First-principles data

Task: estimate the GAM result for NaO$_2$Cl [C2/c].
Answer: calculated band-gap energy 2.61 eV

Task: estimate the r²SCAN result for Ta$_5$NbTe$_6$ [P$\bar{6}$2m].
Answer: heat of formation 0.12 eV/atom

Q: What does GGA-PBEsol give for MgHgPb$_2$P$_4$ [I$\bar{4}$]?
A: The C$_{44}$ is 31.90 GPa, the ν$_{VRH}$ is 0.317, the longitudinal wave velocity of the polycrystalline aggregate is 3.787 km/s, the v$_t$ (polycrystal) is 1.960 km/s and the Debye temperature derived from elastic moduli is 219.5 K.

Q: What does DD-r2SCANH give for Ca$_4$NPTe [Cmcm]?
A: The calculated band-gap energy is 1.85 eV.